First-principles data

According to TASK on r²SCAN+rVV10 geometries, S-site-doped 2H-MoS₂ (P63/mmc) with an atomic ratio Cl/(S + Cl) of 1% (3.7×10²⁰ cm⁻³) (bulk van der Waals crystal, ordered neutral dopants, lattice fixed at undoped-host r2SCAN+rVV10 values, m (Cs) site, without spin-orbit coupling) (remark: not checked against measurements; another form is close in energy, and other methods may prefer it) has a calculated band center of the lowest spin-majority impurity band in the band gap, measured from the valence band maximum of 0.74 eV, a calculated bottom of the lowest majority-spin impurity band in the gap, above the valence band edge of 0.72 eV, a calculated E_top − E_VBM of the lowest majority-spin in-gap impurity band of 0.76 eV, an occupancy of the lowest majority-spin impurity band in the band gap of 100 %, a percentage of the lowest majority-spin impurity band in the gap residing on Cl of 9 % and a fraction on the neighbours of Cl of the lowest majority-spin impurity band in the gap of 62 %.